Calculated properties

hafnon (HfSiO4), Co interstitial defect (Co_i) by DD-RSH-CAM (remark: a lower state may be missing; this method missed its lab check) -> minimum stable charge q_min -3 e